DFT results

CsSrI3 (space group Cmcm) by DFT (PBE) -> volume 50 Å³ per atom
Rb3FeO4 (space group Imm2) by r2SCAN+U -> formation energy -1.4 eV per atom
KBaMn4P4 (space group P4/mmm) by DFT (r2SCAN) -> density 4.10 g/cm³, cohesive energy 3.79 eV/atom, states at Fermi level 0.285 per eV per atom
Hf2FeNi (space group Fm-3m), non-spin-polarized by DFT (r2SCAN) -> formation energy -0.2 eV per atom
GdRh6Zn3 (space group P6/mmm) by DFT (r2SCAN) -> volume 16 Å³ per atom
ThFe2Br (space group P-3m1) by r2SCAN+rVV10 -> density 7.78 g/cm³, energy above competing phases 52 meV/atom, cohesive energy 5.00 eV/atom, states at Fermi level 0.63 per eV per atom
AlRuO4 (space group I41md) by hybrid DFT (HSE06) -> net magnetic moment 0.0 μB per atom
Ti2VRh3As3 (space group I-4m2) by DFT (r2SCAN) -> volume 17 Å³ per atom
LiCo(CO3)2 (space group P-31c) by PBEsol, quasi-harmonic to first order -> mean linear thermal expansion at 300 K by PBEsol 17.9 10⁻⁶/K, mean Grüneisen parameter at 300 K by PBEsol 1.41, thermal expansion along a at 300 K by PBEsol 9.9 10⁻⁶/K, thermal expansion along b at 300 K by PBEsol 9.9 10⁻⁶/K, thermal expansion along c at 300 K by PBEsol 33.9 10⁻⁶/K
SrPbTi2O6 (space group R3) by DFT (r2SCAN) -> formation energy -3.0 eV per atom
AgAuOF2 (space group Pnma) by DFT (PBE) -> net magnetic moment 0.0 μB per atom
Gd3PtAl5 (space group P-62m) by DFT (r2SCAN) -> density 7.05 g/cm³, energy above competing phases 27 meV/atom, cohesive energy 4.71 eV/atom, states at Fermi level 0.28 per eV per atom
Na2ZnSnS4 (space group I-4) by DFT (r2SCAN) -> net magnetic moment 0.0 μB per atom
V3PN (space group Cmcm) by DFT (PBE) -> formation energy -1.0 eV per atom
MgZrAu2 (space group Fm-3m) by DFT (r2SCAN) -> volume 19 Å³ per atom
LaLu2Bi3 (space group P63/mcm) by DFT (r2SCAN) -> formation energy -1.0 eV per atom
NbNiB (space group Cmcm) by DFT (PBE) -> formation energy -0.6 eV per atom
manganese monosulfide (space group P63/mmc), transition: Néel by PBE force theorem, mean field -> mean-field Néel temperature by the force theorem 1244 K
Mn2ReTcO6 (space group R3) by r2SCAN+U -> net magnetic moment 0.0 μB per atom
KFeBr3 (space group Pnma) by DFT (r2SCAN) -> net magnetic moment 0.0 μB per atom
MnTa2O6 (space group P42/mnm), double counting: following, kelvin: 600 by PBEsol+DMFT at 600 K, paramagnetic -> paramagnet's gap by DMFT 2.8 eV, paramagnet's largest lasting local moment along one axis by DMFT 4.8 μB, largest instantaneous local moment along one axis by DMFT 4.83 μB
BaSrRh4Ge4 (space group P4/mmm), non-spin-polarized by DFT (r2SCAN) -> formation energy -0.8 eV per atom
LiNiFeV2O8 (space group P-1) by r2SCAN+U -> net magnetic moment 0.0 μB per atom
zircon-type scandium orthoarsenate by hybrid DFT (HSE06) -> net magnetic moment 0.0 μB per atom